{"compound": "CoIrSi4", "space_group": "R-3m, #166", "method": "DFT-PBE", "cell volume per atom [A^3/atom]": 14.2}